1. GaAu₂Mg₃Ca₂ in Cm, no. 8: r2SCAN Mg–Au nearest-neighbor distance 2.72 angstrom, Au–Ga nearest-neighbor distance 2.75 angstrom, Ca–Au nearest-neighbor distance 2.99 angstrom